Formula & System & Method & Remark & RA_doped − RA_clean [fΩ m²] & Specific resistance (resistance × area) [fΩ m²] & Mean electron reflectivity seen from the (5 -14 3) grain [%] & Mean electron reflectivity seen from the (-5 -13 6) grain [%] & Landauer conductance per unit area [×10¹⁵ S/m²] \\
\hline
interstitial C at the asymmetric 40.5° grain boundary (5 -14 3)/(-5 -13 6) (Σ23) in bcc Mo & site ranked 69 of 82 from the most stable by a learned potential, 0.66 solute atoms per nm² & PBEsol + Landauer transport & the same calculation in r2SCAN missed its lab check on pure metals' clean boundaries & 0.032 & 0.923 & 54.0 & 53.4 & 0.5816 \\